First-principles data

## amorphous In-Ga oxide (In:Ga = 1:1), In atom (bonded to 6 O at 2.04 to 2.38 Å), defect-free, quenched sample 3
HSE06 on r²SCAN geometries results
remark: such values missed their lab check, which had only other elements; a learned potential made the glass
¹¹⁵In quadrupolar coupling constant C_Q: 273 MHz

## coherent epitaxial Nb film on Mo(110), film thickness of 3 monolayers
r²SCAN+rVV10 results
electron work function: 4.83 eV
closest film–substrate contact to Mo, first film layer: 2.80 angstrom
net Bader charge per atom of the first layer: 0.19 e
size of the outermost atomic layer's Hirshfeld spin moment, per atom: 0.00 μB
εd − EF (top layer): 1.01 eV

## TaN (Fm-3m), in shear on (001) along [110], other stresses relaxed
PBEsol results
remark: in r2SCAN the structure is unstable, or nearly so, even before it's strained
Cauchy shear stress at 16.6% shear strain: 9.72 GPa
Cauchy shear stress at 17.5% shear strain: 9.84 GPa
Cauchy shear stress at 21% shear strain: 11.4 GPa
Cauchy shear stress at 24.5% shear strain: 14.2 GPa
Cauchy shear stress at 28% shear strain: 17.6 GPa
Cauchy shear stress at 31.5% shear strain: 20.9 GPa

## P21/c HfO2 with 18.8% of the cations replaced by Sn, fully relaxed, single Hf26Sn6O64 SQS
r²SCAN results
remark: not checked against measurements
smallest pseudocubic lattice constant: 5.124 angstrom
intermediate pseudocubic lattice constant: 5.131 angstrom
pseudocubic long-axis length: 5.351 angstrom

## amorphous Ga-Zn oxide (Ga:Zn = 1:1), Ga atom (neighbours O at 1.89, 1.95, 1.95, 1.95 and 2.01 Å; nearest metal Ga at 3.10 Å; 2.7 Å from the defect) at interstitial H (charge 0; as H on metal; nearest metals Zn at 1.8 Å, Ga at 2.6 Å, Ga at 2.7 Å, Ga at 2.8 Å and Ga at 2.9 Å)
r²SCAN results
remark: a learned potential made the glass; this method's Ga and In couplings were 30 to 70% too small in two measured radicals; the isotropic part lacks core polarization; this form is never the stable one in HSE06
⁶⁹Ga isotropic hyperfine coupling constant: -16.8 MHz
⁶⁹Ga principal HFCC (smallest in magnitude): -16.1 MHz
⁶⁹Ga hyperfine principal value (intermediate in magnitude): -17.0 MHz
⁶⁹Ga hyperfine coupling Azz (largest-magnitude principal value): -17.3 MHz

## uncovered (111) face of CoSi2 with a terminal silicon–cobalt–silicon trilayer, surface Co atom (bonded to 7 Si, and to Si of the adsorbate; 0.4 Å below the adsorbate-free surface's top heavy atom) beside reacted SiHCl3 (split into Cl2Si (on Co and Si), H (on Si) and Cl (on Co and Si)), adsorbate coverage of 0.91 per nm²
RPBE ΔSCF on r²SCAN+rVV10 geometries results
remark: its lab check passed, but had no case like this; other products may be lower
XPS chemical shift of Co 2p3/2 from the substrate component: 0.34 eV

## bare TiN(100), bis(ethylcyclopentadienyl)ruthenium adsorbed on a full inhibitor layer of bis(dimethylamino)dimethylsilane (bound by SiMe2(NMe2)2 → SiC4H12N* + C2H6N*; 1.1 per nm²), 1.78 nm² cell
r²SCAN+rVV10 results
remark: not checked against measurements
E_ads of the molecule (negative = bound): -0.78 eV

## one fluorine atom on suspended defect-free monolayer 1H-WS2, transition-state structure for through-plane transport
HSE06-D3(BJ) on r²SCAN+rVV10 geometries results
total spin magnetic moment: 1 μB
calculated E_LUMO − E_HOMO at Γ (81 sheet atoms per periodic cell): 0.84 eV

## wurtzite GaN carrying Be on the cation sublattice at 4.17% site occupancy and O on the anion sublattice at 4.17% site occupancy, fully relaxed, single Ga46Be2N46O2 SQS
r²SCAN+rVV10 results
remark: not checked against measurements
kt²: 1.9 %

## bare Rh(111) slab, C atom (bonded to H and 2 C, and to Rh of the surface; C-C 1.47 to 1.50 Å, C-surface Rh 2.09 Å) of intact adsorbed Ru(EtCp)2, adsorbate coverage of 1.01 per nm²
r²SCAN+rVV10 results
remark: partly dissociated, with a bond stretched by over 18%
length of the C–H bond: 1.09 angstrom
vertical distance above the highest heavy atom of the adsorbate-free surface: 2.1 angstrom

## titanium germanide TiGe2 (Fddd), shear displacement of 1/2[1-10] across the (001) slip plane, slip between adjacent atomic layers 2.19 Å apart, cell setting with b < a < c
LDA on r²SCAN geometries results
remark: not checked against measurements
unstable stacking energy, atoms relaxed laterally as well as along the fault normal: 1206 mJ/m²

## Ge (Fd-3m), substitutional P on the Ge site at the (111) intrinsic stacking fault, in the q = +1 charge state
PBEsol on rescaled r²SCAN geometries (VASP) results
remark: not checked against measurements
ΔE_seg (site adjacent to the fault plane, nearest position, negative = segregation favored): -0.029 eV

## D022 NbPd3 (I4/mmm)
TASK results
remark: not checked against measurements
ρ₀λ product along a (constant mean free path approximation): 11.1 ×10⁻¹⁶ Ω m²
ρ₀λ product along c (constant mean free path approximation): 20.7 ×10⁻¹⁶ Ω m²
directionally averaged resistivity–mean free path product, constant-λ approximation: 13.2 ×10⁻¹⁶ Ω m²

## Ru (P6_3/mmc), Se substituting for Ru at the (10-11) coherent twin boundary
r²SCAN results
remark: not checked against measurements
segregation energy at the smaller site in the fault plane (negative = bound): -0.877 eV

## alpha-SnO (P4/nmm), Zr on the Sn site
r²SCAN+rVV10 results
Bader charge of the Zr atom in charge state +1: 2.11 e

## amorphous SiO2 network averaging 1/6 OH group per Si atom (model stoichiometry Si36O75H6), one HF molecule
rev-vdW-DF2 on r²SCAN+rVV10 geometries results
remark: not checked against measurements; the glass is a bond-switching model; in some cells a lower path may be missing
median of ETS − E_gas for permeation over 5 cells (TS: highest point of the easiest path through the glass, gas: free-gas reference state): 0.15 eV
median diffusion barrier over 5 cells (highest point on the lowest-barrier path through the glass, relative to the lowest-energy site): 0.71 eV